First-principles data

## amorphous Al3O3N, interstitial H, mean over sites
HSE06 hybrid DFT results
remark: this method failed its lab check in oxides; a learned potential made the glass; the carrier often lies away from the defect
transition level above valence band (0/-1): 1.94 eV
transition level below conduction band (0/-1): 2.63 eV

## amorphous HfSiO4, Cl on O's site
HSE06 hybrid DFT results
remark: this method missed its lab check; a learned potential made the glass; only 2 of 6 sites gave a value
standard deviation over sites of the vertical level above valence band (charge 0 to -1): 0.21 eV